Crystal	Case	Theory	Result
gaseous GeHFCl⁺	singlet, cation of: chlorofluorogermyl radical	ωB97X-D3(BJ)	Ge-H distance 1.513 Å; Ge-F distance 1.672 Å; Ge-Cl distance 2.025 Å; Cl-Ge-F angle 115 degrees; Cl-Ge-H angle 128 degrees; F-Ge-H angle 117 degrees
second transition state in the aqueous cleavage of the Ge-H bond of Ge(SiH3)3-H (a cluster model of SiGe) by F⁻	3 further explicit waters, etchant at 1 mol/L, direct path with no adduct; at this point: H transfer	B3LYP-D4/C-PCM	Ge-H distance (bond to the leaving group) 3.770 Å; magnitude of the imaginary frequency 1129 cm-1
gaseous GeH2(OH)⁻	singlet, anion of: dihydrido(hydroxo)germanium	ωB97X-D3(BJ)	Ge-H distance (center to ligand) 1.630 Å; Ge-O distance 1.901 Å; H-Ge-H angle 91 degrees; H-Ge-O angle 97 degrees
Ge(GeH3)2(SiH3)-H (solvent: water)	reactant, before attack at the bond written as a dash	B3LYP-D4/C-PCM	Ge-H distance (bond to the leaving group) 1.548 Å
the transition state in the aqueous oxidation of the Ge-H bond of GeH(GeH3)2-H (a cluster model of germanium) by ClO⁻	3 further explicit waters, etchant at 1 mol/L, one-step oxidation; at this point: Ge-O forms, H-O forms, Ge-H breaks and O-Cl breaks	B3LYP-D4/C-PCM	Ge-H distance (bond to the leaving group) 1.652 Å; magnitude of the imaginary frequency 642 cm-1; Ge-O distance (forming bond) 2.937 Å; angle between the forming bond and the bond to the leaving group 7 degrees
gaseous GeH2(OMe)⁺	singlet, cation of: dihydrido(methoxo)germanium	ωB97X-D3(BJ)	Ge-H distance (center to ligand) 1.519 Å; Ge-O distance 1.685 Å; H-Ge-H angle 129 degrees; smallest H-Ge-O angle 113 degrees; largest H-Ge-O angle 118 degrees
transition state in the aqueous oxidation of the Ge-H bond of GeH(GeH3)2-H (a cluster model of germanium) by HO2⁻	2 further explicit waters, etchant at 1 mol/L, one-step oxidation; at this point: Ge-O forms, H-O forms, Ge-H breaks and O-O breaks	B3LYP-D4/C-PCM	Ge-H distance (bond to the leaving group) 1.663 Å; magnitude of the imaginary frequency 753 cm-1; Ge-O distance (forming bond) 2.836 Å; angle between the forming bond and the bond to the leaving group 14 degrees
first intermediate in the aqueous cleavage of the Ge-H bond of GeH(SiH3)(OH)-H (a cluster model of SiGe) by OH⁻	3 further explicit waters, etchant at 1 mol/L, associative path; at this point: adduct	B3LYP-D4/C-PCM	Ge-H distance (bond to the leaving group) 1.537 Å
first intermediate in the aqueous cleavage of the Ge-H bond of Ge(SiH3)(OH)2-H (a cluster model of SiGe) by OH⁻	3 further explicit waters, etchant at 1 mol/L, associative path; at this point: adduct	B3LYP-D4/C-PCM	Ge-H distance (bond to the leaving group) 1.542 Å